{"compound": "AlN", "space_group": "P63mc", "system": "IDB*-type inversion domain boundary on the (10-10) plane, with 2×10²⁰ free holes per cm³", "method": "HSE06 on r²SCAN geometries", "remark": "not checked against measurements; the cell has little or no gap", "planar fault energy [mJ/m²]": 239}
{"compound": "CdTe", "space_group": "F-43m", "system": "intrinsic stacking fault on (111), under 2% tensile biaxial strain in the plane", "method": "LDA on r²SCAN geometries", "remark": "not checked against measurements", "planar fault energy [mJ/m²]": 17.9}
{"compound": "Ag", "space_group": "Fm-3m", "system": "extrinsic stacking fault (ESF) on (111)", "method": "PBEsol on r²SCAN geometries", "remark": "not checked against measurements", "planar fault energy [mJ/m²]": 25.7}
{"compound": "Ta", "space_group": "Im-3m", "system": "coherent (112) twin boundary, after sliding sideways from the ideal structure", "method": "LDA on r²SCAN geometries", "remark": "not checked against measurements", "planar fault energy [mJ/m²]": 280}
{"compound": "deformation-type intrinsic stacking fault (I2) on (0001) in a random hcp Ru0.75Re0.25 alloy", "system": "without segregation", "method": "RPBE on r²SCAN geometries", "remark": "the same calculation in r2SCAN missed its lab check", "fault energy γ [mJ/m²]": 569}
{"compound": "Ru", "space_group": "P63/mmc", "system": "I2-type BSF on (0001), in a short supercell", "method": "DFT-r2SCAN", "remark": "this method missed its lab check on alloys", "planar fault energy [mJ/m²]": 663}
{"compound": "SiC", "space_group": "P63mc", "system": "cubic stacking band of 4 layers on (0001), both faces together", "method": "HSE06 on r²SCAN geometries", "remark": "not checked against measurements", "planar fault energy [mJ/m²]": -46.2}
{"compound": "InSb", "space_group": "F-43m", "system": "coherent (111) twin boundary, a rotation twin, under 2% compressive biaxial strain in the plane", "method": "LDA on r²SCAN geometries", "remark": "not checked against measurements", "planar fault energy [mJ/m²]": 14.3}
{"compound": "deformation-type intrinsic stacking fault (I2) on (0001) in a random hcp Ru0.833Pt0.167 alloy", "system": "without segregation", "method": "PBEsol on r²SCAN geometries", "remark": "the same calculation in r2SCAN missed its lab check", "fault energy γ [mJ/m²]": 346}
{"compound": "Ti", "space_group": "P63/mmc", "system": "I3 (T2) fault on the (0001) plane", "method": "DFT-r2SCAN", "remark": "not checked against measurements", "planar fault energy [mJ/m²]": 383, "unrelaxed fault energy [mJ/m²]": 395}
{"compound": "BAs", "space_group": "F-43m", "system": "(110) antiphase boundary, after sliding sideways from the ideal structure, under 3% tensile strain along the plane's normal, counting the work against that constant stress", "method": "LDA on r²SCAN geometries", "remark": "not checked against measurements", "planar fault energy [mJ/m²]": 292}
{"compound": "AlSb", "space_group": "F-43m", "system": "intrinsic stacking fault on (111), under 2% tensile biaxial strain in the plane", "method": "LDA on r²SCAN geometries", "remark": "not checked against measurements", "planar fault energy [mJ/m²]": 34.7}
{"compound": "ZnTe", "space_group": "F-43m", "system": "coherent (111) twin boundary, a rotation twin", "method": "DFT-r2SCAN", "remark": "not checked against measurements", "planar fault energy [mJ/m²]": 11.0, "unrelaxed fault energy [mJ/m²]": 11.3}
{"compound": "GaP", "space_group": "F-43m", "system": "(111) intrinsic stacking fault, under 3% tensile strain along the plane's normal, counting the work against that constant stress", "method": "HSE06 on r²SCAN geometries", "remark": "not checked against measurements", "planar fault energy [mJ/m²]": 27.0}
{"compound": "Pd", "space_group": "Fm-3m", "system": "coherent (111) twin boundary", "method": "PBEsol on r²SCAN geometries", "remark": "not checked against measurements", "planar fault energy [mJ/m²]": 80.0}
{"compound": "AlP", "space_group": "F-43m", "system": "coherent (111) twin boundary, a rotation twin", "method": "PBEsol on r²SCAN geometries", "remark": "not checked against measurements", "planar fault energy [mJ/m²]": 3.1}
{"compound": "Hf", "space_group": "P63/mmc", "system": "I2-type BSF on (0001), under 3% compressive strain along the plane's normal, counting the work against that constant stress", "method": "PBEsol on r²SCAN geometries", "remark": "not checked against measurements", "planar fault energy [mJ/m²]": 370}
{"compound": "Pt", "space_group": "Fm-3m", "system": "coherent twin boundary on (111), under 2% tensile biaxial strain in the plane", "method": "PBEsol on r²SCAN geometries", "remark": "not checked against measurements", "planar fault energy [mJ/m²]": 187}
{"compound": "Ir", "space_group": "Fm-3m", "system": "inclusion of four hexagonally stacked layers on (111), both faces together", "method": "LDA on r²SCAN geometries", "remark": "not checked against measurements", "planar fault energy [mJ/m²]": 852}
{"compound": "C", "space_group": "Fd-3m", "system": "coherent (111) twin boundary, under 2% compressive biaxial strain in the plane", "method": "LDA on r²SCAN geometries", "remark": "not checked against measurements", "planar fault energy [mJ/m²]": 45.1}
{"compound": "Si", "space_group": "Fd-3m", "system": "coherent (111) twin boundary", "method": "r²SCAN with an RPA correction", "remark": "not checked against measurements", "planar fault energy [mJ/m²]": 25.7}
{"compound": "V", "space_group": "Im-3m", "system": "coherent (112) twin boundary, after sliding sideways from the ideal structure, under 2% tensile biaxial strain in the plane", "method": "RPBE on r²SCAN geometries", "remark": "not checked against measurements", "planar fault energy [mJ/m²]": 202}
{"compound": "InP", "space_group": "F-43m", "system": "antiphase boundary on (110), after sliding sideways from the ideal structure, with 10×10²⁰ free holes per cm³", "method": "DFT-r2SCAN", "remark": "not checked against measurements", "planar fault energy [mJ/m²]": 335}
{"compound": "WSi2", "space_group": "I4/mmm", "system": "stacking fault in the (110) plane, with a shift of 1/4[1-11], under 2% compressive biaxial strain in the plane", "method": "RPBE on r²SCAN geometries", "remark": "the same calculation in r2SCAN missed its lab check", "planar fault energy [mJ/m²]": 522}
{"compound": "ZnSe", "space_group": "F-43m", "system": "(111) intrinsic stacking fault, in a short supercell", "method": "PBEsol on r²SCAN geometries", "remark": "the same calculation in r2SCAN missed its lab check on alloys", "planar fault energy [mJ/m²]": 18.9}
{"compound": "AlAs", "space_group": "F-43m", "system": "(111) intrinsic stacking fault, with 2×10²⁰ free electrons per cm³", "method": "PBEsol on r²SCAN geometries", "remark": "not checked against measurements", "planar fault energy [mJ/m²]": 23.7}
{"compound": "BP", "space_group": "F-43m", "system": "(110) antiphase boundary", "method": "HSE06 on r²SCAN geometries", "remark": "not checked against measurements", "planar fault energy [mJ/m²]": 581}
{"compound": "I2 stacking fault on (0001) in a random wurtzite Ga0.75Al0.25N alloy", "system": "without segregation", "method": "PBEsol on r²SCAN geometries", "remark": "the same calculation in r2SCAN missed its lab check", "fault energy γ [mJ/m²]": 60.0}
{"compound": "W", "space_group": "Im-3m", "system": "coherent twin boundary on (112), under 2% tensile biaxial strain in the plane", "method": "RPBE on r²SCAN geometries", "remark": "not checked against measurements", "planar fault energy [mJ/m²]": 739}
{"compound": "TiAl", "space_group": "P4/mmm", "system": "coherent (111) twin boundary", "method": "RPBE on r²SCAN geometries", "remark": "not checked against measurements", "planar fault energy [mJ/m²]": 75.3}
{"compound": "GaSb", "space_group": "F-43m", "system": "twin lamella three spacings thick on (111), both faces together", "method": "DFT-r2SCAN", "remark": "not checked against measurements", "planar fault energy [mJ/m²]": 45.8, "unrelaxed fault energy [mJ/m²]": 47.5}
{"compound": "ZnS", "space_group": "P63mc", "system": "extrinsic stacking fault (ESF) on (0001)", "method": "DFT-r2SCAN", "remark": "not checked against measurements", "planar fault energy [mJ/m²]": -19.6, "unrelaxed fault energy [mJ/m²]": -19.1}